Simulation summary

monoclinic (P21/c) HfO2, clamped to the polar phase's (101) plane at -2% biaxial strain, in its own lowest orientation | DFT-PBEsol (remark: not checked against measurements; the monoclinic phase is strongly distorted) | film energy relative to the polar orthorhombic phase (Pca2_1) film 19.9 meV per formula unit
Hf0.5Zr0.5O2 in the tetragonal P42/nmc phase, polar-phase (111) in-plane lattice, ε∥ = -3%, this phase in its lowest-energy epitaxial orientation, single quasirandom Hf16Zr16O64 supercell | r2SCAN+rVV10 (remark: this method missed its lab check; the tetragonal cell is distorted, and is tetragonal only on average) | film energy relative to the polar orthorhombic phase (Pca2_1) film -19.6 meV per formula unit